Q: What does r2SCAN meta-GGA give for RbCdYCl<sub>6</sub> in P312, No. 149 (remark: doubtful)?
A: The directionally averaged hole effective mass (harmonic mean) is 5.978 m_0.

Q: What does DFT-LDA give for Sr<sub>2</sub>CN<sub>2</sub>ClBr in Cm, No. 8 (remark: doubtful)?
A: The directionally averaged hole effective mass (harmonic mean) is 1.541 m_0.

Q: What does HLE16 give for YScAs<sub>2</sub>O<sub>8</sub> in I-4m2, No. 119?
A: The directionally averaged hole effective mass (harmonic mean) is 3.719 m_0.

Q: What does MN15-L give for ordered AlAs<sub>0.75</sub>Sb<sub>0.25</sub> in Amm2, No. 38?
A: The directionally averaged hole effective mass (harmonic mean) is 0.289 m_0.